Calculated properties

TaSi₂ (space group P3₁12), Bi incorporated on the Si sublattice (Bi_{Si}), substitution level 1/18 by r2SCAN+rVV10 => N(E) within ~0.4 eV of E_F 0.289 states/eV per atom
CoNi₃Cu₁₀ (space group C2) by r²SCAN => E_form 0.06 eV/atom
zircon-type ZrSiO₄, Rh incorporated on the Zr sublattice (Rh_{Zr}), substitution level 1/6 by r²SCAN => length of lattice vector a 6.598 Å, lattice parameter c 6.006 Å, average of the 8 shortest interatomic distances from the doping site 2.219 Å, atomic volume change ΔΩ/Ω_0 -0.472 %
Ag3Cu (space group P-6m2) by r²SCAN => E_form 0.09 eV/atom
A15 V₃Pd, As incorporated on the Pd sublattice (As_{Pd}), substitution level 1/8 by r2SCAN+SOC => N(E) within ~0.4 eV of E_F 1.106 states/eV per atom
Y2S3 (space group Pnma), (010) surface, 5.7 Å film by LDA => IP 5.94 eV
Ti4O (space group Pmmm), neutral O vacancy (site 1 of 3), 30-atom cell by r²SCAN => mean radial displacement of the defect's first coordination shell (positive outward) 0.004 Å, largest displacement of a host atom 0.054 Å
ScAlN2 (space group Pmc21), Hg substituting for Al, 1 in 8 by HSE (remark: doubtful: it includes the strain energy of another functional's geometry) => energy of substitution 6.63 eV
In7N2P2Sb3 (space group R3m), neutral In vacancy (site 1 of 7), 42-atom cell, from the pure elements by AM05 (remark: doubtful: it includes the strain energy of another functional's geometry) => energy of formation -0.27 eV
Sc₂ZrCoCu₂Al₃ (space group Amm2), neutral vacancy on the Zr sublattice (V_{Zr}), 36-atom simulation cell, with respect to the elemental phases by GGA-PBEsol => energy of formation 3.46 eV
Sc₂SiS (space group Cmcm) by r²SCAN => N(E) within ~0.4 eV of E_F 0.483 states/eV per atom
Sr₃As₂(1 0 0) surface (space group Immm), 11.4 Å thick by GGA-PBEsol => surface energy γ 0.76 J m⁻²
Lu₄AlGa₃C₄ (space group Cm) by GGA-PBEsol => E_form -0.43 eV/atom
FePt₂Ni₉ (space group P4/mmm), Ag incorporated on the Pt sublattice (Ag_{Pt}), substitution level 1/8 by BEEF-vdW => N(E) within ~0.4 eV of E_F 1.205 states/eV per atom, electron spin polarization in an energy window around E_F -57.01 %, total magnetization of the cell 36.78 μB, largest single-site spin moment (m_max) 2.889 μB
Hf₃Ru₂Pd, (101) film, ~12 Å thick ({310} of the parent cubic lattice), outermost Ru replaced by Co by HSE (remark: doubtful) => vacuum work function 3.96 eV
Nb₅Mo₃ (space group P4/mmm) by optPBE-vdW => N(E) within ~0.2 eV of E_F 0.808 states/eV per atom